DFT results

At the r²SCAN level, manganese atom replacing nickel at the Σ3 [11̄0](112) symmetric tilt grain boundary in NiAl of CsCl type (substitutional at a Ni site 1.3 Å from the GB plane, one solute per 0.80 nm²) (remark: not checked against measurements) shows a segregation energy from a substitutional site in bulk NiAl (negative if bound) of -0.26 eV.